Simulation summary

MoS₂(0001) [R3m]/InAs(110) [F-43m] heterointerface, fit 2
functional: r2SCAN+rVV10 with HSE06 band edges
valence band discontinuity ΔEv (positive if higher in MoS₂): -0.455 eV
conduction band discontinuity ΔEc (positive if higher in MoS₂): 0.665 eV

Zr₃Ge(100) [P4₂/n]/CuAlO₂(10-10) [P6₃/mmc] stack
functional: r2SCAN+rVV10
remark: this method failed a lab check: work of separation
interfacial work of separation: 2.01 J/m2

Ir₂P(111) [Fm-3m]/HfSe₂(0001) [P-3m1] stack
functional: r2SCAN+rVV10
shortest distance across the interface: 2.48 angstrom
interfacial dipole energy: -0.0638 eV

ZnCO₃(10-14) [R-3c]/CaMgC₂O₆(10-14) [R-3] stack
functional: r2SCAN+rVV10
interfacial work of separation: 1.43 J/m2
shortest distance across the interface: 2.03 angstrom
interfacial dipole energy: 1.06 eV

P2/c GdTaO4(010) on P42/mnm TiO2(100)
functional: r2SCAN+rVV10 with HSE06 band edges
remark: 4f levels left out
valence band discontinuity ΔEv (positive if higher in GdTaO₄): -0.595 eV
conduction band discontinuity ΔEc (positive if higher in GdTaO₄): 1.63 eV

LaScO₃/SrHfO₃ heterojunction on a (001) KNbO₃ substrate
functional: a dielectric-dependent hybrid + spin-orbit coupling
valence band discontinuity ΔEv (positive if higher in LaScO₃): 0.541 eV
calculated energy gap of LaScO₃: 6.20 eV
calculated energy gap of SrHfO₃: 6.32 eV

Fm-3m TaC(100) on Pm-3m ZrRu(110)
functional: r2SCAN+rVV10
interfacial work of separation: 3.41 J/m2
shortest distance across the interface: 2.33 angstrom
interfacial contact potential: -0.573 eV

RuSe₂(100) [Pa-3]/NiO(100) [Fm-3m] stack
functional: r2SCAN+rVV10
interfacial work of separation: 0.907 J/m2
shortest distance across the interface: 2.44 angstrom
interfacial dipole energy: 0.0577 eV

PtCoO₂(0001) [R-3m]/ZrGe₂(021) [Cmcm] stack
functional: r2SCAN+rVV10
interfacial work of separation: 4.90 J/m2
shortest distance across the interface: 2.29 angstrom
interfacial contact potential: 0.329 eV

Fe(110) in contact with LaGaO₃(100)
functional: r2SCAN+rVV10
remark: this method failed a lab check: a work of adhesion's change between two substrates
interfacial work of separation: 2.11 J/m2
W_adh (upper limit 2 × metal surface energy): 2.11 J/m2
contact angle (CA): 105 °

RbPrSe₂(0001) [R-3m]/RbLaS₂(0001) [R-3m] stack, fit 2
functional: r2SCAN+rVV10
interfacial work of separation: 1.14 J/m2
shortest distance across the interface: 3.36 angstrom
interfacial dipole energy: 0.0803 eV

CdMg₂O₃ (space group P-3m1)
functional: r2SCAN meta-GGA
ε_elec from r2SCAN: 3.78